Calculated properties

We ran Stillinger-Weber (force field) on ordered Hg0.8Zn0.2Se (#160) and found that its VRH shear modulus G is 19.85 GPa, its Young's modulus (Voigt–Reuss–Hill average) is 53.12 GPa, its elastic constant C11 is 87.37 GPa, its elastic constant C12 is 42.70 GPa, its elastic constant C13 is 37.45 GPa and its elastic constant C33 is 82.33 GPa. When MgCu2TiO4 (C2/m) is calculated with DFT (PBE), the VRH shear modulus G is 50.44 GPa and the Young's modulus (Voigt–Reuss–Hill average) is 134.0 GPa. When Ga3BNP3 (Amm2) is calculated with DFT (PBEsol) (remark: doubtful), the VRH shear modulus G is 75.57 GPa, the Young's modulus (Voigt–Reuss–Hill average) is 186.3 GPa, the ν_H is 0.233, the Vickers hardness predicted by an empirical model is 11.41 GPa, the longitudinal wave speed c_L in a polycrystal is 7.044 km/s and the polycrystalline transverse sound velocity is 4.156 km/s. We ran WC on GaB3P4 (#215) and found that its VRH shear modulus G is 108.1 GPa, its Young's modulus (Voigt–Reuss–Hill average) is 257.6 GPa, its elastic constant C11 is 256.9 GPa, its elastic constant C12 is 80.61 GPa, its elastic constant C44 is 123.8 GPa and its ν_H is 0.192.